Computed values

Crystal & Case & Theory & Remark & Result \\
\hline
Pca2₁ ZrO$_2$ with 12.5% Er on cation sites, compensated by vacancies on 3.12% of O sites & stress-free, one quasi-random Zr28Er4O62 cell & r2SCAN+rVV10 & not checked against measurements; a more distorted form of the stress-free polar phase is lower & a-axis length 5.281 Å; unit-cell parameter b 5.097 Å; unit-cell edge c 5.148 Å \\
Ca-substituted perovskite SrTiO$_3$ (4 Ca on Sr sites per 8 formula units) & one quasi-random cell, (001) film at 0% biaxial strain, space group Pm, pseudocubic axes a ≤ b & DFT (PBEsol) & not checked against measurements; for one orientation of the dopants & unit-cell dimension a 3.863 Å; b lattice parameter 3.863 Å; cell parameter along the c axis 3.843 Å; V/Z 57.35 Å3 \\